First-principles data

ScLiCs2Cl6 [R-3m, rhombohedral], +3.6% biaxial strain in the (10-10) plane / DFT-PBEsol / computed energy band gap: 3.9 eV
ordered In0.5Al1.5O3 [R3, rhombohedral], -1.5% biaxial strain in the (10-10) plane / PBE0@PBE / computed energy band gap: 6.0 eV
TaWC2 [P4/mmm], +3.6% biaxial strain in the (100) plane / DFT-PBE / computed energy band gap: 0.0 eV
Mg8S7Se [P3m1], -0.5% uniaxial strain along [0001] / DFT-PBE / computed energy band gap: 2.7 eV
rhodochrosite (MnCO3), +1% uniaxial strain along [11-20], other dimensions held / PBE+U / computed energy band gap: 3.9 eV
ordered Hf0.5Zr0.5O2 [Cmmm, orthorhombic], +2% uniaxial strain along [001] / GW (G0W0 from PBEsol) / computed energy band gap: 5.2 eV
Zr3Cl4F2, sheet, +1.5% uniaxial strain in its plane, at right angles to a shortest lattice vector, other dimensions held / PW91 / computed energy band gap: 1.2 eV
ordered In0.6Ga0.4Sb [Cm, monoclinic], -1.2% uniaxial strain along [100] / DFT-r2SCAN (remark: doubtful: the gap is so narrow that the bands may be crossed or inverted) / computed energy band gap: 0.1 eV
Al2YLaO6 [Imm2, orthorhombic], -4.5% uniaxial strain along [001] / HSE06@PBE / computed energy band gap: 6.1 eV
ordered Al0.5In0.5N [Amm2, orthorhombic] / HSE06@PBE / computed energy band gap: 1.1 eV [lab value: Al0.5In0.5N (alloy, wurtzite, P63mc): optical gap = 2.56 eV (film, sputtered on sapphire, degenerate n-type 10^20-10^21 cm-3, Burstein-Moss shifted)]
PtMoSi [F-43m, cubic] / DFT-PBE / computed energy band gap: 0.0 eV
AlGaInP3 [Imm2, orthorhombic] / DFT-r2SCAN / computed energy band gap: 1.8 eV